Simulation summary

[PET-MAD, on structures that it relaxed and DFT didn't] monoclinic ZnZr2As(100) surface (P2_1/m) (remark: on (100), next to Zn and Zr): dissociative adsorption energy of CO with fragments on neighboring sites, relaxed and evaluated with a machine-learned potential = -3.27 eV